When Lu2Sn2O7 (space group Fd-3m) is calculated with DFT (r2SCAN), the average Lu Bader charge is 2.27 e, the average Sn Bader charge is 2.58 e and the average O Bader charge is -1.38 e.
When C$_{16}$H$_{17}$NO$_4$ (space group P2$_1$, #4) is calculated with r²SCAN+rVV10, the nearest-neighbour H–O distance is 0.98 Å, the nearest-neighbour H–N distance is 1.02 Å, the nearest-neighbour C–H distance is 1.08 Å, the nearest-neighbour C–O distance is 1.20 Å, the nearest-neighbour spacing d(C–C) is 1.34 Å and the nearest-neighbour C–N distance is 1.35 Å.